Calculations on a pair made of a substitutional S impurity and a substitutional Bi impurity in α-Ge (lowest formation energy configuration for each q) with DD-r2SCAN yield a lowest principal elastic dipole moment at charge +1 and E_F = E_v (positive sign: defect expands the lattice) of 3.7 eV, an intermediate principal double-force moment of the defect (elastic dipole, positive = expansive), charge +1, Fermi level at the top of the valence band of 3.7 eV and an elastic dipole tensor, max. principal value (q = +1, E_F at VBM, > 0 for expansion) of 14.5 eV.

With TASK, we obtain for N_O near the Al2O3/Al0.25Ga0.75N(0001) interface (a-Al2O3/Al0.25Ga0.75N(0001) Ga-face, interface 1, 2.8 Å into the a-Al2O3, site bonded to 4 Al) (remark: one site in one model; a metastable level in HSE06; the glass itself may hold the carrier; the same calculation in HSE06 missed its lab check) an ε(0/-1) − E_VBM, Al0.25Ga0.75N of 0.20 eV.

With LAK on r2SCAN geometries, we obtain for an O atom (bonded to 3 In and 1 Zn; 3.88 Å from the defect) at an O vacancy holding one H (charge -1; as H on metal; the missing O was bonded to 3 In and 1 Zn; nearest metals In at 1.8 Å, In at 2.1 Å, Zn at 2.2 Å, In at 2.3 Å and Ga at 3.2 Å) in amorphous indium gallium zinc oxide with an atomic ratio of In:Ga:Zn = 2:1:1 (remark: such values missed their lab check; a learned potential made the glass; it may ionize in a larger cell; metals trap two of the electrons, and in HSE06 such forms are almost never as stable as charge +1) a ¹⁷O NMR quadrupolar coupling parameter C_Q of 3.09 MHz.

Calculations on an O atom (bonded to 3 In and 1 Ga at 1.90 to 2.38 Å) in amorphous In-Ga-Zn oxide (In:Ga:Zn = 3:1:1) (defect-free, quenched sample 6) with LAK on r2SCAN geometries (remark: such values missed their lab check; a learned potential made the glass) yield a ¹⁷O NMR quadrupolar coupling parameter C_Q of 2.14 MHz.

With transition-state theory with Eckart tunneling on ωB97M-V//ωB97X-D3(BJ), we obtain for the gas-phase formation of SiH4 and AlH2(CH3O) from SiH3OCH3 and AlH3 via ligand exchange (remark: not checked against measurements; overstated, as the saddle lies below the reactants) a base-10 logarithm of the limiting high-pressure rate constant k_∞ in cm³ molecule⁻¹ s⁻¹ at 100 °C of -9.3, a base-10 logarithm of the limiting high-pressure rate constant k_∞ in cm³ molecule⁻¹ s⁻¹ at 200 °C of -9.6, a base-10 logarithm of the limiting high-pressure rate constant k_∞ in cm³ molecule⁻¹ s⁻¹ at 300 °C of -10.0 and a base-10 logarithm of the limiting high-pressure rate constant k_∞ in cm³ molecule⁻¹ s⁻¹ at 400 °C of -10.5.

With PBE0-D3(BJ)/SMD//B3LYP-D4, we obtain for the aqueous cleavage of the Si-H bond of Si-H on the dimer of a nine-atom cage cut from Si(100) and capped with H (a cluster model of silicon) by acid hydrolysis with H3O⁺ (extra explicit H2O: 3, etchant: 1 mol/L, pathway: direct, no adduct) (remark: this method missed its lab check; probably too high, as the hydronium must stay beside the bond) a Gibbs energy of activation at 25 °C taken as the largest increase from the reactants or any preceding minimum of 163.2 kJ mol⁻¹ and a log10 of the Eyring rate constant per bond (s⁻¹) at 25 °C and 1 M etchant of -15.8.

With r2SCAN ΔSCF, we obtain for a pair made of La-site Hf and O-site F in hexagonal La2O3 (P-3m1) (charge +2, on the O site with 6 La at 2.73 Å, atom: O with 1 Hf at 2.20 Å, 4 La at 2.60 to 2.80 Å and 2 O at 2.72 to 2.80 Å, 2.2 Å from the defect) (remark: such values missed their lab check) an O 1s binding energy shift with respect to the corresponding site in the pristine bulk of 0.45 eV, an O 1s binding energy minus its site-averaged value in the defect-free lattice of 0.19 eV, an initial-state contribution to the O 1s core-level shift relative to the same site in the perfect crystal of 0.34 eV and a core-hole screening component of the oxygen 1s XPS chemical shift vs. the same crystallographic site in the defect-free crystal of 0.11 eV.

With HSE06 on r2SCAN geometries, we obtain for an O atom (bonded to 3 In; 1.73 Å from the defect) at interstitial H (charge +1; as a hydroxyl; nearest metals Ga at 2.4 Å, In at 2.6 Å, In at 2.7 Å, In at 2.9 Å and In at 3.1 Å) in amorphous In-Ga-O with In:Ga = 3:1 (remark: such values missed their lab check; a learned potential made the glass) a ¹⁷O NMR quadrupolar coupling parameter C_Q of 4.13 MHz.

Calculations on the reaction Rh(CH3C(O)CHC(CH2)O)(C2H4)2* → Rh(C2H4)2* + CH3C(O)CHC(CH2)O* on Rh(100) with optB88-vdW//rev-vdW-DF2 (remark: this method puts whole depositions too far uphill) yield a ΔE_r (each adsorbed species calculated separately) of -0.59 eV.

Calculations on H penetration into TiSi(210) (Si/Ti termination) (axes b < c < a, 1.0 H atoms/nm², from its most stable site up to 2.15 Å deep to that 2.15 to 4.3 Å deep, no tunneling) with rev-vdW-DF2 + harmonic transition-state theory (remark: not checked against measurements) yield a lg(k/s⁻¹) at 200 °C of 3.4, a lg(k/s⁻¹) at 300 °C of 5.1 and a lg(k/s⁻¹) at 400 °C of 6.3.

With HSE06 hybrid DFT, we obtain for a pair made of As-site N and As on the Ga site in zincblende GaAs (F-43m) (lowest formation energy configuration for each q) a relaxation volume ΔV_rel of the 0 charge state of -18.2 Å3, a strain derivative of the formation energy in charge state 0 under tensile biaxial strain in the (001) plane of 94 meV/%, a lowest slope of formation energy vs. tensile strain among defect orientations, uniaxial stress along [110], charge 0 of -19 meV/% and a highest slope of formation energy vs. tensile strain among defect orientations, uniaxial stress along [110], charge 0 of 111 meV/%.

With r2SCAN+rVV10, we obtain for polar orthorhombic (Pca21) ZrO2 ((101) film at +3% biaxial strain) a mean polar shift of the anions from ideal fluorite positions of 0.239 Å and an in-plane film stress, averaged over the two in-plane directions (tensile > 0) of 8.9 GPa.